Simulation summary

Zn6AuCu5 (space group No. 65) / r2SCAN / volume 13 Å³ per atom
Al2Au4AgMn (space group No. 166) / r2SCAN / volume 16 Å³ per atom
BiMnK (space group No. 129) / r2SCAN+rVV10 / volume 31 Å³ per atom
Al4Pt3PdLa2 (space group No. 115) / r2SCAN / volume 20 Å³ per atom
Zr6CoGa2H10 (space group P-62c) / r2SCAN / volume 10 Å³ per atom
UAg2Sr2S6 (space group No. 12) / r2SCAN+rVV10 / volume 26 Å³ per atom
La2Zn4Ga3Sn (space group P-4m2) / r2SCAN / volume 20 Å³ per atom
Ba5P2OSe (space group No. 36) / r2SCAN+rVV10 / volume 32 Å³ per atom
Y4COS2 (space group No. 10) / r2SCAN / volume 18 Å³ per atom
Ba11GaSb9 (space group Iba2) / r2SCAN+rVV10 / volume 39 Å³ per atom
Zr4Al3 (space group P6/mmm) / r2SCAN / volume 20 Å³ per atom
PbLiKSe2 (space group No. 12) / r2SCAN+rVV10 / volume 29 Å³ per atom
Nb4C3N (space group No. 13) / r2SCAN / volume 11 Å³ per atom
C12H30IKN6O6 (space group No. 148) / r2SCAN+rVV10 / volume 9 Å³ per atom
InAgF4 (space group No. 65) / r2SCAN / volume 16 Å³ per atom
Hg2CsF5 (space group No. 71) / r2SCAN / volume 17 Å³ per atom
YbPbF6 (space group No. 12) / r2SCAN / volume 20 Å³ per atom
CeKCsS3 (space group No. 15) / r2SCAN+rVV10 / volume 34 Å³ per atom
IrUGe2 (space group No. 71) / r2SCAN / volume 19 Å³ per atom
W3MnCs2O12 (space group No. 166) / r2SCAN+U / volume 15 Å³ per atom
TlGeVCl6 (space group P312) / r2SCAN+U+rVV10 / volume 28 Å³ per atom
Au6Ag2Pd (space group No. 12) / r2SCAN / volume 18 Å³ per atom
Ga2Si2O7 (space group No. 12) / r2SCAN / volume 10 Å³ per atom
LaPdGeSi2 (space group I4mm) / r2SCAN / volume 19 Å³ per atom
SrCeEuNbO6 (space group P-1) / r2SCAN+U / volume 15 Å³ per atom
SrAgHF6 (space group No. 2) / r2SCAN / volume 13 Å³ per atom
Rb4CmF10 (space group No. 2) / r2SCAN / volume 20 Å³ per atom
Ag2SF (space group No. 74) / r2SCAN / volume 16 Å³ per atom
Cr2AgRb3O8 (space group No. 164) / r2SCAN / volume 17 Å³ per atom
Mn2CoRh9 (space group P4/mmm) / r2SCAN / volume 14 Å³ per atom
In2Ag4Mg3 (space group No. 164) / r2SCAN / volume 19 Å³ per atom
ZnY6Se5 (space group No. 12) / r2SCAN / volume 24 Å³ per atom